DFT results

With r²SCAN, we obtain for an O atom (bonded to 1 Ga and 2 Zn at 1.80 to 2.11 Å) in amorphous InGaZnO4 of low density (4.75 g/cm³) (defect-free, quenched sample 8) (remark: such values missed their lab check; a learned potential made the glass) a ¹⁷O C_Q of 4.59 MHz and an electric field gradient asymmetry parameter of 0.79.
Calculations on a parallel bilayer of CdI2-type ZnCl2 on H-MoTe2 sliding from AbA BcA to AbA CaB stacking (sites lettered from the bottom, anions in capitals, strained to a common lattice) with optB86b-vdW (remark: not checked against measurements) yield a unit-cell parameter of 3.526 Å, a change in the potential step ΔV = V(vacuum above) − V(vacuum below) of 34.7 mV and a switchable 2D polarization (half the absolute change in out-of-plane dipole moment per unit area) of 0.154 pC/m.